Computed values

Q: What does PBEsol give for ordered CdS0.4Se0.6 (C2/m) (remark: doubtful)?
A: The average DOS within approximately ±0.2 eV of the Fermi level is 0.124 states/eV per atom.